DFT results

PBEsol gives hexagonal ScPt2Zn3 (#191) a near-Fermi-level density of states (DOS, window half-width ≈ 0.2 eV) of 0.547 states/eV per atom, a Hill-averaged shear modulus G_H of 56.07 GPa, a Young's modulus (Voigt–Reuss–Hill average) of 149.4 GPa, an elastic modulus C11 of 209.8 GPa, an elastic modulus C12 of 111.5 GPa and an elastic modulus C13 of 103.8 GPa.

rVV10 predicts that tetragonal SrZnSn3 (#107) has a near-Fermi-level density of states (DOS, window half-width ≈ 0.2 eV) of 0.379 states/eV per atom.